{"compound": "Sr4Bi2O", "space_group": "I4mm", "method": "DFT (r2SCAN)", "energy of formation [eV/atom]": -1.7}
{"compound": "kesterite Ag2ZnGeS4", "space_group": "I-4", "lab value": "Ag2ZnGeS4 (phase not stated): formation enthalpy = -448.9 kJ/mol (298.15 K, from equilibrium with GeS, Ge and ZnS, extrapolated from about 500 K, EMF of galvanic cells)", "method": "DFT (r2SCAN)", "energy of formation [eV/atom]": -0.5}
{"compound": "SrCuN", "space_group": "Pnma", "method": "r²SCAN+rVV10", "energy of formation [eV/atom]": -0.6}
{"compound": "3R-CaGe2", "method": "DFT (r2SCAN)", "energy of formation [eV/atom]": -0.6}
{"compound": "double perovskite Dy2NiRuO6", "method": "DFT (r2SCAN)", "energy of formation [eV/atom]": -2.6}
{"compound": "K5Na3Ta5Nb3O24", "space_group": "P1", "method": "DFT (r2SCAN)", "energy of formation [eV/atom]": -2.8}
{"compound": "BiAs2Te3", "space_group": "P-3m1", "method": "r²SCAN+rVV10", "energy of formation [eV/atom]": -0.1}
{"compound": "Ca4Nb25O40", "space_group": "P2/m", "method": "DFT (r2SCAN)", "energy of formation [eV/atom]": -2.6}
{"compound": "NbFeSb", "space_group": "F-43m", "method": "DFT (r2SCAN)", "energy of formation [eV/atom]": -0.3}
{"compound": "wurtzite GaBi", "space_group": "P63mc", "method": "HSE06+D3", "energy of formation [eV/atom]": 0.0}
{"compound": "ZrSn2O6", "space_group": "P-31m", "method": "r²SCAN+rVV10", "energy of formation [eV/atom]": -2.5}
{"compound": "Cu2ZnSiTe2Se2", "space_group": "C2", "method": "DFT (r2SCAN)", "energy of formation [eV/atom]": -0.3}
{"compound": "AuAs2", "space_group": "Pa-3", "method": "DFT (r2SCAN)", "energy of formation [eV/atom]": 0.0}
{"compound": "Ba2Zn3In5", "space_group": "Ibam", "method": "DFT (r2SCAN)", "energy of formation [eV/atom]": -0.4}
{"compound": "pyroxene-type BiGaO3", "method": "r²SCAN+rVV10", "energy of formation [eV/atom]": -1.7}
{"compound": "LiAlSe2", "space_group": "Pna2_1", "method": "DFT (r2SCAN)", "energy of formation [eV/atom]": -1.3}
{"compound": "Hf2NbMn3", "space_group": "P21/m", "method": "DFT (r2SCAN)", "energy of formation [eV/atom]": 0.0}
{"compound": "Er4Ni3Ir", "space_group": "Pmm2", "method": "DFT (r2SCAN)", "energy of formation [eV/atom]": -0.6}
{"compound": "YPt4", "space_group": "Imma", "method": "DFT (PBEsol)", "energy of formation [eV/atom]": -0.8}
{"compound": "Sr4BiNTe", "space_group": "P4/nmm", "method": "r²SCAN+rVV10", "energy of formation [eV/atom]": -1.3}
{"compound": "Er2Te4O11", "space_group": "C2/c", "method": "hybrid DFT (HSE06)", "energy of formation [eV/atom]": -1.9}
{"compound": "CaCo2Tc2O8", "space_group": "Imm2", "method": "r²SCAN+U", "energy of formation [eV/atom]": -1.7}
{"compound": "ZnAlPS", "space_group": "R3m", "method": "HSEsol", "energy of formation [eV/atom]": -0.8}
{"compound": "La2TeI2", "space_group": "R-3m", "method": "rev-vdW-DF2", "energy of formation [eV/atom]": -1.5}